Computed values

An O atom (in C6H18N3O3Sn; bonded to H and O; donating an H bond to O) of the adsorbed product of the step O-Sn(NMe2)3* + O3 → O-Sn(NMe2)2(NMeCH2-OOOH)* (earlier: Sn(NMe2)4 binds at O-H and loses NMe2 as HNMe2) on α-cristobalite SiO2(101) with 4.9 single silanols per nm² (coverage 0.61 per nm²) was studied in r²SCAN ΔSCF on r²SCAN+rVV10 geometries (remark: its lab check passed, but had no case like this; the product may have lower forms), where its initial-state part of the O 1s shift (relative to the substrate's own line) equals 1.58 eV.
one Cu atom on a perfect GaSe monolayer without a substrate was studied in HSE06+rVV10 on r²SCAN+rVV10 geometries (remark: not checked against measurements; a trap on the path costs more to leave), where its barrier to pass through the sheet from where it lands equals 0.46 eV.
Within HSE06 on r²SCAN+rVV10 geometries, Ti/C co-doped AlN (4.17% Ti on metal sites, 4.17% C on anion sites) constrained to the flat-layered hexagonal geometry (stress-free, one quasi-random Al46Ti2C2N46 cell) (remark: not checked against measurements) is found to have an energy relative to the wurtzite phase of 193.1 meV per formula unit.
The Mo interstitial (Mo<sub>i</sub>) in monoclinic HfO<sub>2</sub> (net spin 1 μB at charge -3 and 0 μB at charge -4) was studied in HISS (remark: one charge is never the lowest (negative U); such barriers missed their lab check, and real ones can be far lower), where its classical capture barrier from the configuration-coordinate curves (electron capture at charge -3) equals 0.23 eV and its Marcus capture barrier (electron capture at charge -3) equals 0.18 eV.